Simulation summary

Calculations on interstitial Cl in BN (F-43m) (in the lowest form on its migration path) with PBEsol (remark: not checked against measurements) yield a relaxation volume in charge state +1 with the Fermi level at the valence band maximum of 19.8 Å^3 and a ΔV_rel (q = +1, EF = EC) of 20.2 Å^3.